Computed values

1. Cs2CdU3O12 (R-3m): HSE06 hybrid DFT calculated band gap 0.00 eV
2. LaNiPuO6 (P-31c): HSE06 hybrid DFT calculated band gap 2.71 eV
3. AgMnH2Cl8 (C2/m): HSE06 hybrid DFT calculated band gap 1.60 eV
4. β-NaTiP2O7: HSE06 hybrid DFT calculated band gap 3.08 eV